crystal, space group, theory, remark, result
PuAl3, R-3m, r²SCAN, not the ground state, net spin moment 1.31 μB per atom
rock-salt CV, Fm-3m, WC, -, DOS near E_F (about ±0.2 eV) 0.554 states/eV per atom; mean Fermi speed 4.744 10⁵ m/s